Computed values

Task: estimate the DFT (PBEsol) result for the band of the C-H stretch of CH bonded to two C and Ru (the lower in wavenumber of 2 such; 2 modes per cell) at the reacting site after the step aniline → NHPh* + H* (aniline dissociates at a bond to H) on clean Ru(0001) (computational cell 1.0 nm² in area) (remark: not checked against measurements; the product may have lower forms).
Answer: per-cell infrared absorption intensity for light polarized normal to the surface 0.1 km/mol